DFT results

According to PET-MAD-S 1.6 (machine-learned potential), InGa₂AlSb₄ (R3m) has a C44 of 22.72 GPa, a ν (Hill average) of 0.271, an estimated Vickers hardness (empirical correlation) of 3.826 GPa, a speed of sound (longitudinal, polycrystalline) of 3.929 km s⁻¹, a transverse elastic wave velocity in the polycrystal of 2.204 km s⁻¹ and a Debye temperature from elastic constants of 233.5 K.
According to PET-OMAD-S (machine-learned potential), InAl₅ (P4/mmm) has a C44 of 2.81 GPa and a ν (Hill average) of 0.428.
At the SevenNet-0 (machine-learned potential) level, ScNi2Ge2 (I4/mmm) shows a C44 of 24.08 GPa, a ν (Hill average) of 0.419, a speed of sound (longitudinal, polycrystalline) of 4.826 km s⁻¹, a transverse elastic wave velocity in the polycrystal of 1.802 km s⁻¹ and a Debye temperature from elastic constants of 246.3 K.
According to PET-OMat-S (machine-learned potential), MgPt₂In (I4/mmm) has a C44 of 67.91 GPa, a ν (Hill average) of 0.330, a speed of sound (longitudinal, polycrystalline) of 3.966 km s⁻¹, a transverse elastic wave velocity in the polycrystal of 1.999 km s⁻¹ and a Debye temperature from elastic constants of 259.8 K.
According to GFN1-xTB (tight binding), In₅N₄P (R3m) has a C44 of 22.49 GPa, a ν (Hill average) of 0.338, an estimated Vickers hardness (empirical correlation) of 3.841 GPa, a speed of sound (longitudinal, polycrystalline) of 4.254 km s⁻¹, a transverse elastic wave velocity in the polycrystal of 2.103 km s⁻¹ and a Debye temperature from elastic constants of 263.0 K.
According to PET-MAD-S 1.6 (machine-learned potential), Hf2TiSnC4 (P3m1) has a C44 of 63.47 GPa, a ν (Hill average) of 0.336, a speed of sound (longitudinal, polycrystalline) of 5.175 km s⁻¹, a transverse elastic wave velocity in the polycrystal of 2.573 km s⁻¹ and a Debye temperature from elastic constants of 347.8 K.
According to GAM, In4PAsSb2 (R3m) has a C44 of 20.13 GPa, a ν (Hill average) of 0.249, an estimated Vickers hardness (empirical correlation) of 3.292 GPa, a speed of sound (longitudinal, polycrystalline) of 3.607 km s⁻¹, a transverse elastic wave velocity in the polycrystal of 2.084 km s⁻¹ and a Debye temperature from elastic constants of 213.8 K.
At the DFT (PBEsol) level, Sr₃SbBr₃ (Pm3̄m) shows a C44 of 11.28 GPa, a ν (Hill average) of 0.246, a speed of sound (longitudinal, polycrystalline) of 3.583 km s⁻¹, a transverse elastic wave velocity in the polycrystal of 2.078 km s⁻¹ and a Debye temperature from elastic constants of 206.7 K.